{"formula": "MoOCl4 adsorbed on Si-terminated Mo3Si(110) precovered with 3.0 N(CH3)2 per nm²", "case": "1.35 nm² cell", "xc": "rev-vdW-DF2", "longest molybdenum-chlorine bond length in the adsorbate [Å]": 2.59, "Mo–O bond length in the adsorbate [Å]": 2.12}